DFT results

[r2SCAN on r2SCAN+rVV10 geometries] α-quartz SiO2(0001) with a geminal silanol density of 9.7 nm⁻², C atom (in C8H25N4Zr; bonded to 3 H and N; one of 8 alike) of reacted Zr(NMe2)4 (turned into C8H25N4Zr (with H from the slab, on O)), surface coverage 0.70 nm⁻² (remark: other products may be lower): net Bader charge of the carbon atom in the ground state = 0.37 e, QTAIM charge of C in the presence of the core hole, including the hole's charge = -0.73 e, gain in QTAIM electron population of the adsorbate due to the core hole (exaggerates the charge transfer) = 0.07, highest minus lowest initial-state C 1s core-level shift (CLS) among like atoms = 0.88 eV
[harmonic transition-state theory on RPBE//rev-vdW-DF2] reaction (CH3)3CN* + O* → CH3C(CH2)(CH3)N* + OH* on the Mo(111) surface: log10 of the forward reaction rate per site in s⁻¹ at unit coverages and 200 °C = 3.1, log10 of the forward reaction rate per site in s⁻¹ at unit coverages and 300 °C = 4.7, log10 of the forward reaction rate per site in s⁻¹ at unit coverages and 400 °C = 5.8, log10 of the reverse rate constant in s⁻¹ at 300 °C, per site at unit coverages = 7.6
[B2GP-PLYP-D3(BJ)//ωB97X-D3(BJ)] gas-phase ion-pair formation e⁻ + AsMe2(NHMe) → AsMe(NHMe)⁺ + CH3⁻ + e⁻ (remark: not checked against measurements): thermodynamic threshold (T = 0 K) = 9.07 eV
[PBEsol ΔSCF on r2SCAN+rVV10 geometries] bare Ru(0001), surface Ru atom (bonded to 9 Ru, and to N and Ta of the adsorbate; 0.2 Å above the adsorbate-free surface's top heavy atom) beside intact adsorbed Ta(NMe2)5, coverage 0.99 per nm² (remark: its lab check passed, but had no case like this; at best metastable, as a reacted form is lower): Ru 3d5/2 binding energy (referenced to the Fermi level, calibrated to one measured line) = 279.80 eV, ΔBE(Ru 3d5/2) vs. the substrate peak = -0.19 eV
[harmonic transition-state theory on RPBE//rev-vdW-DF2] the reaction CH3CH2CH2CH3* → CH3CH2CH2CH2* + H* on Ni/Si-terminated NiSi(010) (axes b < a < c): log10 of the reverse rate constant in s⁻¹ at 300 °C, per site at unit coverages = -1.9, log10 of the reactive sticking coefficient at 300 °C = -18.4
[ωB97M-V//ωB97X-D3(BJ)] BI2⁺ formation from gas-phase BHI2 (e⁻ + BHI2 → BI2⁺ + H + 2e⁻) (remark: not checked against measurements): thermodynamic threshold (T = 0 K) = 11.12 eV
[r2SCAN+rVV10] amorphous Al2O3 with 7.2 OH per nm², reaction OH* + Hacac → acac* + H2O (Hacac = acetylacetone (enol)), 1.11 nm² cell (remark: this method missed its lab check on barriers; one patch of a glass that a learned potential made; the slab has a lower form): Ea from the adsorbed state = 0.59 eV, ETS relative to the separated reactants = -0.85 eV
[r2SCAN + Boltzmann transport with a constant mean free path] Pt3Si (Pnma), crystal structure from r2SCAN, cell edges c, a, b in order of increasing length (remark: not checked against measurements): orbital contribution to the transverse MR ratio (3-axis avg., B·λ = 100 T·nm) = 4.4 %, orbital contribution to the transverse MR ratio (3-axis avg., B·λ = 1000 T·nm) = 100 %, orbital contribution to the longitudinal magnetoresistance at Bλ = 100 T nm, averaged over x, y and z = 2.9 %, orbital contribution to the longitudinal magnetoresistance at Bλ = 1000 T nm, averaged over x, y and z = 41 %